Simulation summary

strontium titanium trioxide in Amm2, +1% (010) biaxial strain / MACE-MPA-0 (machine-learned potential) / strain energy per atom: 2.351 meV atom⁻¹ / ⟨σ∥⟩ (tension positive): 2.970 GPa